Formula; Space group; Case; Method; Remark; Result
Rb2Na3ReO6; C2/m; Rb vacancy; r²SCAN with HSE06 band edges; -; "number of unpaired electrons in the +3 charge state 0.00; number of unpaired electrons in the +2 charge state 1; number of unpaired electrons in the +1 charge state 0.00; number of unpaired electrons in the 0 charge state 1; number of unpaired electrons in the -1 charge state 0.00"
anti-CdCl2-type caesium oxide; -; O self-interstitial, in the growth regime where the defect forms most readily; r²SCAN+rVV10 with HSE06 band edges; further charges may be stable; "energy of formation for net charge 0 with the electron chemical potential at the VBM 0.29 eV; energy of formation for net charge -1 with the electron chemical potential at the VBM 1.96 eV; energy of formation for net charge -2 with the electron chemical potential at the VBM 3.70 eV"
Sc8C4N; R-3m; dilute Al solute; r2SCAN meta-GGA; it replaces Sc; "dissolution energy at saturation 1.08 eV; ΔV -6.3 Å³ per solute atom"
Hf2C; Fd-3m; dilute O atom occupying a C lattice site; r2SCAN meta-GGA; -; "dissolution energy at saturation 0.78 eV; ΔV -2.8 Å³ per solute atom"
HfMnSb2O8 (130) surface; Cmmm; terminated by half a plane of Sb over 2 O; r²SCAN+U; -; outward relaxation of surface Sb atoms relative to the slab center -0.32 angstrom
IGZO; P2/m; complex of a Sn atom occupying a Ga lattice site and a Ga-on-Zn antisite defect, ordered alloy phase; HSE06 hybrid DFT; -; net magnetic moment of the defect with charge +2 0 μ_B
SnZnCu2TeSe3 (110) surface; Cm; terminated by Te over Zn and, on the other side, terminated by Cu over Se; r²SCAN+rVV10; -; "surface energy averaged over both terminations 0.73 J m-2; mean tensile surface stress τ (in-plane average) 0.7 N/m"
Ir4TbB4 (100) surface; P42/n; terminated by Ir over IrB; r2SCAN meta-GGA; -; WF 5.42 eV